{"compound": "aqueous [WO(H2PO4)2(OH)2(H2O)]", "system": "distorted octahedral, singlet, ligand bound by 2 phosphoryl O, protonated at phosphoryl O ×4; ligand, in any protonation state: phosphate", "method": "B3LYP-D4/C-PCM with no outer waters", "shortest bond length from W to the ligand's phosphoryl O [Å]": 1.977, "longest bond length from W to the ligand's phosphoryl O [Å]": 1.994, "bond length from W to oxo [Å]": 1.702, "bond length from W to hydroxide [Å]": 1.888, "bond length from W to water [Å]": 2.406}